DFT results

HSE06 gives B1 zinc oxide ([001] axis strained by +1.5%, remaining dimensions unchanged) a calculated E_gap of 2.52 eV. When unstrained ZnO (P63mc) is measured, the band gap is 3.2 eV (bulk).
r²SCAN+rVV10 predicts that ordered W0.5Mo0.5S0.5Se1.5 in Pmn2_1 has a directional harmonic mean hole mass ⟨1/m_h*⟩⁻¹ of 0.876 m_e.
GGA-PBEsol predicts that zinc-blende beryllium selenide in F-43m (biaxially strained by +1.6% in the (110) plane, cell otherwise fixed) has an E(ε) − E(0) of 4.609 meV per atom and an average in-plane stress (tensile positive) of 2.996 GPa.
TM gives ordered Mg0.8Cd0.2Se in R3m an average electron effective mass of 0.19 m_e.
GGA-PBEsol predicts that ScTi2Ga4 in I4/mmm (remark: doubtful: the average over energy may be far from the value at the Fermi level itself, and can even change the other way) has a N(E) within ~0.2 eV of E_F of 0.770 states/eV per atom.
r²SCANh gives AuCu2VSe4 in P-42m (lattice fixed to that of AgCu2VSe4) a calculated E_gap of 1.42 eV.
vdW-DF predicts that RbCuSe in P-6m2 has a lowest ω_opt(Γ) (< 0 if imaginary) of 78.18 1/cm.
r²SCAN+rVV10 predicts that SrBeSbH in P3m1 (under uniaxial strain of -1.5% in the [0001] direction) has a V/N of 18.9 Å^3/atom.